First-principles data

formula, symmetry, system, method, remark, result
monoclinic Mg2Hg3STe4, No. 8, -, PET-MAD-S 1.6 (machine-learned potential), without LO-TO splitting, top optical phonon 294 cm⁻¹
tetragonal HfSnSe4, No. 123, using the HfVSe4 cell parameters, PBE, -, density of states within about 0.2 eV of the Fermi level 0.454 states/eV per atom